{"compound": "5-layer stack of BN in Ab Ca Bc Ab Ba stacking", "system": "anion positions in capital letters, lowest atomic plane first", "method": "HSE06 on r2SCAN+rVV10 geometries", "remark": "not checked against measurements", "valence band maximum relative to the vacuum above (at 0.95 of the way from Γ to K) [eV]": -6.625, "share of the valence band maximum on layer 1 from the bottom [%]": 0.00, "share of the valence band maximum on layer 2 from the bottom [%]": 0.00, "share of the valence band maximum on layer 3 from the bottom [%]": 1, "share of the valence band maximum on layer 4 from the bottom [%]": 38, "share of the valence band maximum on layer 5 from the bottom [%]": 61}
{"compound": "amorphous InGaZnO4 of low density (4.75 g/cm³)", "system": "O atom (neighbours Ga at 1.91 Å (which has 3 O), Zn at 2.12 Å (4 O), In at 2.21 Å (4 O), In at 2.27 Å (5 O); 2.45 Å from the defect) at an O vacancy (charge +1; the missing O was bonded to 2 In and 1 Ga; nearest metals Ga at 1.7 Å, In at 2.0 Å, In at 2.3 Å, Ga at 3.3 Å and Zn at 3.8 Å)", "method": "DFT (r2SCAN)", "remark": "not checked against measurements; a learned potential made the glass; this form is never the stable one in HSE06", "isotropic ¹⁷O hyperfine coupling [MHz]": -81.0, "principal ¹⁷O hyperfine value (smallest in size) [MHz]": -68.0, "principal ¹⁷O hyperfine value (middle in size) [MHz]": -69.0, "principal ¹⁷O hyperfine value (largest in size) [MHz]": -105}